Calculated properties

AsAuMg2 (space group Fm-3m) by DFT (r2SCAN) => ΔHf -0.5 eV per atom
ordered Ta0.5Nb0.5W0.5Mo0.5 (space group P4mm) by r2SCAN+SOC => cell volume per atom 17 Å³/atom